- Ti$_{3}$AuIn$_{2}$ in P4/mmm, (001) plane strained biaxially by +3%: rMS-RPBEl N(E) within ~0.2 eV of E$_{F}$ 0.913 states/eV per atom, E$_{strain}$ 14.54 meV per atom, average of the two in-plane principal stresses (tension taken as positive) 4.054 GPa
- Zr2VGe6 in C222: WC N(E) within ~0.2 eV of E$_{F}$ 0.388 states/eV per atom
- Hf$_{5}$TaVC$_{3}$ in P3m1, at 1.5 GPa: vdW-DF2 N(E) within ~0.2 eV of E$_{F}$ 0.632 states/eV per atom, degree of spin polarisation around E$_{F}$ -6.92 %, maximum site-projected spin moment 0.922 μB
- V$_{4}$GaGe in P4/mmm: r2SCAN+rVV10 N(E) within ~0.2 eV of E$_{F}$ 0.711 states/eV per atom
- 211 MAX phase Ta$_{2}$AlC, at 15 GPa: DFT (PBEsol) N(E) within ~0.2 eV of E$_{F}$ 0.307 states/eV per atom
- Co$_{3}$CuAl$_{4}$ in P2/m, uniaxial strain ∥ [001]: +2.4%: mBEEF N(E) within ~0.2 eV of E$_{F}$ 0.474 states/eV per atom, E$_{strain}$ 5.137 meV per atom, uniaxial tensile stress (negative in compression) 5.967 GPa
- UCuSn in P63/mmc, +3% biaxial strain in the (0001) plane, other dimensions held: AM05 N(E) within ~0.2 eV of E$_{F}$ 1.450 states/eV per atom, degree of spin polarisation around E$_{F}$ 43.63 %, maximum site-projected spin moment 2.429 μB
- SrPdAgAsSb in P4/nmm, on the lattice of SrPdCuAsSb: DFT (PBEsol) N(E) within ~0.2 eV of E$_{F}$ 0.334 states/eV per atom